Simulation summary

With PBEsol, we obtain for ordered Ga0.5Al0.5As in Cm ((001) in-plane biaxial strain of +2%, no out-of-plane cell relaxation) a harmonic mean of the directional hole effective masses of 0.145 m₀, an E(ε) − E(0) of 9.117 meV/atom and a mean in-plane normal stress in the tension-positive convention of 3.067 GPa.